[HISS+SOC] WRh2 (space group Fmmm): density of states N(E) averaged over approximately EF ± 0.4 eV = 0.496 states/eV per atom
[r²SCAN] BiCoO3 (space group Pnma): density of states N(E) averaged over approximately EF ± 0.4 eV = 0.168 states/eV per atom
[HSE06] Bi₂O₂Te (bismuth oxytelluride) (space group I4/mmm, no. 139), Gd_{Bi}, 1 in 10: density of states N(E) averaged over approximately EF ± 0.4 eV = 0.011 states/eV per atom, net μ_spin per cell = 7 Bohr magnetons, maximum site-projected spin moment = 6.950 Bohr magnetons
[r²SCAN] V₁₂Al₃Ge (space group Pmmm, no. 47): density of states N(E) averaged over approximately EF ± 0.4 eV = 1.274 states/eV per atom
[PBEsol] UGa₃ (space group Pm3̄m, no. 221), V_{U}×, 32-atom cell: density of states N(E) averaged over approximately EF ± 0.4 eV = 1.259 states/eV per atom, spin polarization ratio near the Fermi energy = 3.12 %, net μ_spin per cell = 2.864 Bohr magnetons, maximum site-projected spin moment = 1.934 Bohr magnetons
[SG4] Hf4SbAs (space group Cmcm): density of states N(E) averaged over approximately EF ± 0.4 eV = 0.592 states/eV per atom
[LDA] Ge5Si2C (space group Pm), Al substituting for Ge (site 4 of 5), 10% Al: density of states N(E) averaged over approximately EF ± 0.4 eV = 0.194 states/eV per atom
[r²SCAN+SOC] YRhPt (space group Imma, no. 74), Rh_{Pt}×, 36-atom cell: density of states N(E) averaged over approximately EF ± 0.4 eV = 0.698 states/eV per atom
[PBEsol] NbMnPt₁₄ (space group P4/mmm, no. 123), Pd_{Pt} (site 1 of 5), 1 in 28: density of states N(E) averaged over approximately EF ± 0.4 eV = 1.022 states/eV per atom, spin polarization ratio near the Fermi energy = 9.38 %, net μ_spin per cell = 8.348 Bohr magnetons, maximum site-projected spin moment = 3.718 Bohr magnetons
[HSE06] Pd₂Si (dipalladium silicide) (space group P6̄2m, no. 189), Mn_{Si} (site 1 of 2), 16.7% Mn: density of states N(E) averaged over approximately EF ± 0.4 eV = 0.249 states/eV per atom, spin polarization ratio near the Fermi energy = 2.56 %, net μ_spin per cell = 4.91 Bohr magnetons, maximum site-projected spin moment = 4.438 Bohr magnetons
[SG4] In₅AlN₃P₃ (space group P3m1, no. 156): density of states N(E) averaged over approximately EF ± 0.4 eV = 0.067 states/eV per atom
[SCAN+rVV10] HfTa₄VC₄ (space group P2/m, no. 10): density of states N(E) averaged over approximately EF ± 0.4 eV = 0.319 states/eV per atom
[LDA] Sc₄Sb₃Se (space group Cmmm, no. 65), Nb_{Sb} (site 1 of 2), 1 in 12: density of states N(E) averaged over approximately EF ± 0.4 eV = 0.439 states/eV per atom
[vdW-DF2] Sr2GeAsSb (space group P-1): density of states N(E) averaged over approximately EF ± 0.4 eV = 0.179 states/eV per atom
[HISS] YNi₂Zn (space group Pmma, no. 51), Pd_{Ni} (11-fold site), 12.5% Pd: density of states N(E) averaged over approximately EF ± 0.4 eV = 0.465 states/eV per atom
[LDA] L10 AuCu (space group P4/mmm), Si substituting for Cu, 1 in 16: density of states N(E) averaged over approximately EF ± 0.4 eV = 0.300 states/eV per atom